Computed values

1. Cs2CuBrCl6 (space group I4/mmm): PET-OMAD-S (machine-learned potential) shear modulus (Hill average) 6.55 GPa, Young's modulus (Hill average) 17.11 GPa, elastic constant C11 27.56 GPa, elastic constant C12 21.26 GPa, elastic constant C13 1.06 GPa, elastic constant C33 32.67 GPa
2. CsKSiF6 (space group F-43m): SevenNet-l3i5 (machine-learned potential) shear modulus (Hill average) 4.87 GPa, Young's modulus (Hill average) 13.21 GPa, highest zone-centre vibration of the computed cell 695.9 cm⁻¹, Poisson's ratio (Hill average) 0.357, longitudinal speed of sound in a polycrystal 2.643 km/s, transverse speed of sound in a polycrystal 1.246 km/s
3. Mg6PtGa2 (space group P-62m): PET-OMat-S (machine-learned potential) shear modulus (Hill average) 29.05 GPa, Young's modulus (Hill average) 73.82 GPa, elastic constant C11 108.6 GPa, elastic constant C12 39.97 GPa, elastic constant C13 32.29 GPa, elastic constant C33 70.04 GPa
4. FrCsH2O2 (space group Cm): GGA-PBEsol shear modulus (Hill average) 11.01 GPa, Young's modulus (Hill average) 28.54 GPa, energy of mixing from FrHO and CsHO in the Cmc21 structure 1.200 meV/atom, Poisson's ratio (Hill average) 0.296, longitudinal speed of sound in a polycrystal 2.526 km/s, transverse speed of sound in a polycrystal 1.360 km/s
5. Ag8Cu (space group R-3): PET-MAD-S 1.6 (machine-learned potential) shear modulus (Hill average) 31.67 GPa, Young's modulus (Hill average) 85.08 GPa, elastic constant C11 146.5 GPa, elastic constant C12 68.25 GPa, elastic constant C13 58.30 GPa, elastic constant C33 151.6 GPa
6. BaLa3Mg10Si6 (space group I4mm): MACE-MPA-0 (machine-learned potential) shear modulus (Hill average) 33.18 GPa, Young's modulus (Hill average) 81.89 GPa, highest zone-centre vibration of the computed cell 331.5 cm⁻¹, energy of mixing from La2Mg5Si3 and Ba2Mg5Si3 in the P4mm structure 20.78 meV/atom, Poisson's ratio (Hill average) 0.234, longitudinal speed of sound in a polycrystal 5.293 km/s
7. Ta2Nb5Co6 (space group R-3m): MACE-MPA-0 (machine-learned potential) shear modulus (Hill average) 73.42 GPa, Young's modulus (Hill average) 197.0 GPa, elastic constant C11 313.8 GPa, elastic constant C12 140.6 GPa, elastic constant C13 153.1 GPa, elastic constant C33 348.4 GPa
8. CuGa3P2Se2 (space group P-4m2): GGA-PBEsol shear modulus (Hill average) 39.64 GPa, Young's modulus (Hill average) 101.7 GPa, elastic constant C11 139.6 GPa, elastic constant C12 33.72 GPa
9. CaMgAgInSe4 (space group I-4): HSE shear modulus (Hill average) 10.76 GPa, Young's modulus (Hill average) 29.76 GPa, energy of mixing from Mg2AgInSe4 and Ca2AgInSe4 in the I-42m structure -1.967 meV/atom, Poisson's ratio (Hill average) 0.383, longitudinal speed of sound in a polycrystal 3.653 km/s, transverse speed of sound in a polycrystal 1.591 km/s
10. ZnHgBa4Cu2O8 (space group I4/mmm): MACE-MPA-0 (machine-learned potential) shear modulus (Hill average) 24.31 GPa, Young's modulus (Hill average) 64.45 GPa, highest zone-centre vibration of the computed cell 726.3 cm⁻¹, energy of mixing from HgBa2CuO4 and ZnBa2CuO4 in the P4/mmm structure -1.418 meV/atom, Poisson's ratio (Hill average) 0.326, longitudinal speed of sound in a polycrystal 3.956 km/s
11. Mg2PtSn (space group P6_3/mmc): PET-OMat-S (machine-learned potential) shear modulus (Hill average) 34.12 GPa, Young's modulus (Hill average) 90.42 GPa, elastic constant C11 154.4 GPa, elastic constant C12 107.6 GPa, elastic constant C13 29.41 GPa, elastic constant C33 149.1 GPa
12. BaFeCoP2 (space group I-4m2): PET-OMat-S (machine-learned potential) shear modulus (Hill average) 58.94 GPa, Young's modulus (Hill average) 143.6 GPa, elastic constant C11 175.7 GPa, elastic constant C12 42.49 GPa, elastic constant C13 48.60 GPa, elastic constant C33 136.2 GPa
13. Fe3Al5 (space group P4/mmm): PET-OMat-S (machine-learned potential) shear modulus (Hill average) 104.3 GPa, Young's modulus (Hill average) 253.8 GPa, elastic constant C11 267.6 GPa, elastic constant C12 102.2 GPa, elastic constant C13 99.20 GPa, elastic constant C33 214.8 GPa
14. Cs2TlAs (space group Amm2): MACE-MPA-0 (machine-learned potential) shear modulus (Hill average) 6.16 GPa, Young's modulus (Hill average) 15.75 GPa, Poisson's ratio (Hill average) 0.279, longitudinal speed of sound in a polycrystal 2.019 km/s, transverse speed of sound in a polycrystal 1.117 km/s, elastic Debye temperature 103.5 K
15. SrCaTe4 (space group P4/nbm): GGA-PBEsol shear modulus (Hill average) 21.68 GPa, Young's modulus (Hill average) 54.85 GPa, elastic constant C11 65.69 GPa, elastic constant C12 43.21 GPa, elastic constant C13 20.75 GPa
16. Rh5CoAl4 (space group P4/mmm): PET-OMat-S (machine-learned potential) shear modulus (Hill average) 94.66 GPa, Young's modulus (Hill average) 244.4 GPa, elastic constant C11 296.7 GPa, elastic constant C12 133.1 GPa, elastic constant C13 154.3 GPa, elastic constant C33 278.8 GPa
17. AgAu8Cu6 (space group R-3): PET-MAD-S 1.6 (machine-learned potential) shear modulus (Hill average) 23.65 GPa, Young's modulus (Hill average) 66.34 GPa, highest zone-centre vibration of the computed cell 205.2 cm⁻¹, energy of mixing from Au3Cu2 and Ag3Cu2 in the P-3m1 structure -9.149 meV/atom, Poisson's ratio (Hill average) 0.403, longitudinal speed of sound in a polycrystal 3.232 km/s
18. SrIrCuZn (space group R3m): PET-MAD-S 1.6 (machine-learned potential) shear modulus (Hill average) 30.87 GPa, Young's modulus (Hill average) 80.88 GPa, elastic constant C11 174.3 GPa, elastic constant C12 81.58 GPa, elastic constant C13 18.72 GPa, elastic constant C33 100.6 GPa
19. Zn4SeTe3 (space group Cm): Stillinger-Weber (force field) shear modulus (Hill average) 25.88 GPa, Young's modulus (Hill average) 68.53 GPa, Poisson's ratio (Hill average) 0.324, longitudinal speed of sound in a polycrystal 4.220 km/s, transverse speed of sound in a polycrystal 2.153 km/s, elastic Debye temperature 239.7 K
20. wurtzite-derived zinc antimony nitride: GGA-PBEsol shear modulus (Hill average) 66.08 GPa, Young's modulus (Hill average) 172.2 GPa, Poisson's ratio (Hill average) 0.303, longitudinal speed of sound in a polycrystal 6.078 km/s, transverse speed of sound in a polycrystal 3.232 km/s, elastic Debye temperature 458.6 K
21. AlGa3P2Sb2 (space group Pm): GGA-PBEsol shear modulus (Hill average) 36.94 GPa, Young's modulus (Hill average) 93.21 GPa, highest zone-centre vibration of the computed cell 395.0 cm⁻¹, energy of mixing from Ga2PSb and Al2PSb in the Pmn21 structure -12.83 meV/atom, Poisson's ratio (Hill average) 0.262, Vickers hardness (empirical estimate) 5.578 GPa
22. CsRbSn4Br10 (space group I422): SevenNet-0+D3(BJ) (machine-learned potential) shear modulus (Hill average) 7.10 GPa, Young's modulus (Hill average) 18.00 GPa, highest zone-centre vibration of the computed cell 160.7 cm⁻¹, energy of mixing from RbSn2Br5 and CsSn2Br5 in the I4/mcm structure 0.676 meV/atom, Poisson's ratio (Hill average) 0.268, longitudinal speed of sound in a polycrystal 2.194 km/s
23. IrCo5Al6 (space group Cmmm): PET-OMat-S (machine-learned potential) shear modulus (Hill average) 98.01 GPa, Young's modulus (Hill average) 249.3 GPa, Poisson's ratio (Hill average) 0.272, longitudinal speed of sound in a polycrystal 6.465 km/s, transverse speed of sound in a polycrystal 3.620 km/s, elastic Debye temperature 523.9 K
24. SrPd2P4 (space group I4/mmm): MACE-MPA-0 (machine-learned potential) shear modulus (Hill average) 19.50 GPa, Young's modulus (Hill average) 54.01 GPa, elastic constant C11 131.5 GPa, elastic constant C12 71.64 GPa, elastic constant C13 60.42 GPa, elastic constant C33 83.23 GPa